Calculated properties

first transition state in the aqueous cleavage of the Si-Si bond of Si(GeH3)(SiH3)(OH)-SiH3 (a cluster model of SiGe) by HF2⁻, 3 further explicit waters, etchant at 1 mol/L, associative path; at this point: Si-F forms and 2 H transfers by B3LYP-D4/C-PCM -> Si(central)–Si(leaving) bond length 2.350 Å, imag. freq. (abs. value) 109 cm-1, r(Si–F, forming) 2.144 Å, angle between the incoming and leaving groups at the reaction center 79 degrees
gas-phase silylation reaction SiCl4 + SiH4 → SiH3SiCl3 + HCl by ωB97X-D3(BJ) -> Si-Si distance (new bond in the first product) 2.31 Å, Si-Si Mayer bond order (new bond in the first product) 0.94, Hirshfeld charge of the reaction-site Si atom in the first product 0.26 e, H–Cl internuclear separation for the new bond in the second-listed product 1.28 Å, MBO(H–Cl) for the new bond in the second product 0.99
the first intermediate in the aqueous cleavage of the Si-Si bond of SiF3-SiH3 (a cluster model of silicon) by HF2⁻, 3 further explicit waters, etchant at 1 mol/L, associative path; at this point: adduct by B3LYP-D4/C-PCM -> Si(central)–Si(leaving) bond length 2.345 Å
third transition state in the aqueous cleavage of the Si-Si bond of Si(SiH3)(CH3)(OH)-SiH3 (a cluster model of silicon with carbon) by HF2⁻, 3 further explicit waters, etchant at 1 mol/L, associative path; at this point: 3 H transfers by B3LYP-D4/C-PCM -> Si(central)–Si(leaving) bond length 4.096 Å, imag. freq. (abs. value) 963 cm-1
the second intermediate in the aqueous cleavage of the Si-Si bond of SiF-Si at a corner of a ten-atom cage cut from silicon and capped with H, as on a (111) face (a cluster model of silicon) by F⁻, 3 further explicit waters, etchant at 1 mol/L, associative path; at this point: with the bond broken and a new group on the center by B3LYP-D4/C-PCM -> Si(central)–Si(leaving) bond length 3.784 Å
first intermediate in the aqueous cleavage of the Si-Si bond of Si(SiH3)2(OH)-SiH3 (a cluster model of silicon) by H2F3⁻, 3 further explicit waters, etchant at 1 mol/L, associative path; at this point: adduct by B3LYP-D4/C-PCM -> Si(central)–Si(leaving) bond length 2.351 Å, new Si–F bond length 1.840 Å, angle subtended at the central atom by the added group and the leaving group 86 degrees
third transition state in the aqueous cleavage of the Si-Si bond of Si(OH)3-SiH3 (a cluster model of silicon) by OH⁻, 1 further explicit water, etchant at 1 mol/L, associative path; at this point: H transfer by B3LYP-D4/C-PCM -> Si(central)–Si(leaving) bond length 4.064 Å, imag. freq. (abs. value) 1166 cm-1
the intermediate in the aqueous cleavage of the Si-Si bond of SiH-Si at a corner of a ten-atom cage cut from silicon and capped with H, as on a (111) face (a cluster model of silicon) by HF2⁻, 3 further explicit waters, etchant at 1 mol/L, associative path; at this point: adduct by B3LYP-D4/C-PCM -> Si(central)–Si(leaving) bond length 2.349 Å, new Si–F bond length 1.905 Å, angle subtended at the central atom by the added group and the leaving group 90 degrees
first transition state in the aqueous cleavage of the Si-Si bond of SiH2(OH)-SiH2SiH3 (a cluster model of silicon) by HF2⁻, 3 further explicit waters, etchant at 1 mol/L, associative path; at this point: Si-F forms by B3LYP-D4/C-PCM -> Si(central)–Si(leaving) bond length 2.343 Å, imag. freq. (abs. value) 116 cm-1, r(Si–F, forming) 2.250 Å, angle between the incoming and leaving groups at the reaction center 78 degrees
the first transition state in the aqueous cleavage of the Si-Si bond of SiH2(SiH3)-SiH3 (a cluster model of silicon) by HF with acetic acid, 3 further explicit waters, etchant at 1 mol/L, its parts already together, associative path; at this point: Si-F forms and 3 H transfers by B3LYP-D4/C-PCM -> Si(central)–Si(leaving) bond length 2.455 Å, imag. freq. (abs. value) 452 cm-1, r(Si–F, forming) 1.927 Å, angle between the incoming and leaving groups at the reaction center 177 degrees
the second transition state in the aqueous cleavage of the Si-Si bond of Si(GeH3)2(OH)-SiH3 (a cluster model of SiGe) by water, 3 further explicit waters, in pure water, direct path with no adduct; at this point: H transfer by B3LYP-D4/C-PCM -> Si(central)–Si(leaving) bond length 4.027 Å, imag. freq. (abs. value) 824 cm-1
intermediate in the aqueous oxidation of the Si-Si bond of SiH(GeH3)2-SiH3 (a cluster model of SiGe) by HO2⁻, 3 further explicit waters, etchant at 1 mol/L, multistep oxidation; at this point: with the bond whole by B3LYP-D4/C-PCM -> Si(central)–Si(leaving) bond length 2.371 Å
first intermediate in the aqueous cleavage of the Si-Si bond of SiH2-SiH2 in the ring SiH2(SiH2)5 (a cluster model of amorphous silicon) by water, 3 further explicit waters, in pure water, associative path; at this point: adduct by B3LYP-D4/C-PCM -> Si(central)–Si(leaving) bond length 2.352 Å, new Si–O bond length 1.894 Å, angle subtended at the central atom by the added group and the leaving group 93 degrees
first transition state in the aqueous cleavage of the Si-Si bond of Si(SiH3)F2-SiH3 (a cluster model of silicon) by HF2⁻, 3 further explicit waters, etchant at 1 mol/L, associative path; at this point: Si-F forms by B3LYP-D4/C-PCM (remark: the vibrations don't confirm a saddle) -> Si(central)–Si(leaving) bond length 2.345 Å, imag. freq. (abs. value) 20 cm-1, r(Si–F, forming) 2.227 Å, angle between the incoming and leaving groups at the reaction center 80 degrees
the first transition state in the aqueous oxidation of the Si-Si bond of SiH2(OH)-Si(GeH3)3 (a cluster model of SiGe) by H2O2, 3 further explicit waters, etchant at 1 mol/L, multistep oxidation; at this point: Si-O forms and 2 H transfers by B3LYP-D4/C-PCM -> Si(central)–Si(leaving) bond length 2.388 Å, imag. freq. (abs. value) 540 cm-1, r(Si–O, forming) 1.902 Å, angle between the incoming and leaving groups at the reaction center 92 degrees
the first transition state in the aqueous oxidation of the Si-Si bond of Si(SiH3)2(OH)-SiH3 (a cluster model of silicon) by H2O2 with HCl, 3 further explicit waters, etchant at 1 mol/L, its parts already together, multistep oxidation; at this point: Si-O forms and H transfer by B3LYP-D4/C-PCM -> Si(central)–Si(leaving) bond length 2.358 Å, imag. freq. (abs. value) 229 cm-1, r(Si–O, forming) 2.071 Å, angle between the incoming and leaving groups at the reaction center 84 degrees